First-principles data

| Formula | Symmetry | Case | Functional | Remark | Result | experiment |
|---|---|---|---|---|---|---|
| monoclinic silver(I) carbonate | - | at p = 12 GPa | DFT (PBEsol) | - | θD from elastic constants 301.3 K | - |
| hexagonal BaHOCl | P63mc | - | r2SCAN+D3(BJ) | - | volume 21.7 A^3/atom | - |
| orthorhombic HfTiGe2O8 | Cmm2 | - | r2SCAN meta-GGA | without LO-TO splitting | highest optical phonon frequency at Γ 830 1/cm | - |
| hexagonal tin(IV) selenide (SnSe2) | P63/mmc | - | PBEsol+D3(BJ) | - | ΔHf -0.20 eV/atom | SnSe2 (P-3m1): formation enthalpy -124.7 kJ/mol (298 K) |
| cubic CaHe2SnF6 | Fm-3m | - | DFT (PBEsol) | without LO-TO splitting | highest optical phonon frequency at Γ 605 1/cm | - |
| tetragonal BaPtAuGe2 | I-4m2 | - | r2SCAN+SOC | - | volume 22.5 A^3/atom | - |
| trigonal W2RuCuAl8 | P312 | - | MACE-MPA-0 (machine-learned potential) | - | ΔHf -0.14 eV/atom | - |
| 1T-VSe2 | P-3m1 | +3% shear strain between [1-100] and [11-20] | rVV10 | - | electronic density of states near the Fermi level (within about 0.2 eV) 0.545 states/eV per atom; mean magnitude of the group velocity on the Fermi surface 2.752 10⁵ m/s; spin polarization near the Fermi level 9.88 %; largest local magnetic moment (spin contribution) 0.841 Bohr magnetons; total energy per atom referenced to zero strain 2.506 meV/atom; shear stress σs 1.290 GPa | - |
| hexagonal Zr2NbN | P63/mmc | - | DFT (PBEsol) | - | ΔHf -0.84 eV/atom | - |
| triclinic Al4Se4BrClI2 | P1 | - | MACE-MPA-0+D3(BJ) (machine-learned potential) | - | volume 29.2 A^3/atom | - |
| rhombohedral InGa4P5 | R3m | +2% [0001] uniaxial strain | GFN1-xTB (tight binding) | - | volume 23.2 A^3/atom | - |
| orthorhombic BaAlGaSe4 | Ama2 | - | SOGGA11 | - | volume 35.2 A^3/atom | - |